Calculated properties

| compound | space group | case | method | defect formation energy (no ionic relaxation) [eV] |
|---|---|---|---|---|
| LaAl2Ge2 | P-3m1 | neutral Al vacancy, Al-rich | r2SCAN | 0.73 |
| delafossite AgGaO2 | R-3m | V_Ag (q = 0) defect, Ag-rich chemical potentials | r2SCAN | 1.74 |